| Crystal | Symmetry | Case | Theory | Result |
|---|---|---|---|---|
| Fe6SnGe2Si3 | P3m1 | - | SevenNet-0 (machine-learned potential) | volume 14.0 Å³/atom |
| Na4FeO3 | Cc, monoclinic | spin-polarized, FM | r2SCAN | net moment 0.50 μB/atom |
| MnPSe3 | - | sheet | LDA | net moment 0.36 μB/atom |
| MnBiS2Cl | C2/m | +2% biaxial strain in the (001) plane | PBEsol | lattice constant a 12.50 Å; lattice constant b 3.911 Å; lattice constant c 9.045 Å; density 5.461 g/cm³; mean distance to the nearest neighbour 2.545 Å; shortest distance from Bi to its first shell of neighbours 2.624 Å |